Sc at the Sb position (ScSb) in stibnite Sb2S3 (at the 4c position, 5 × S at ⟨d⟩ = 2.70 Å) was studied in DD-RSH-CAM, where its r_min(Sc–S), charge state q = +2 equals 2.53 angstrom, its Δr(Sc) from the lattice site, q = +2 equals 0.70 angstrom, its r_min(Sc–S), charge state q = 0 equals 2.42 angstrom, its Δr(Sc) from the lattice site, q = 0 equals 0.23 angstrom, its r_min(Sc–S), charge state q = -2 equals 2.49 angstrom and its Δr(Sc) from the lattice site, q = -2 equals 0.10 angstrom.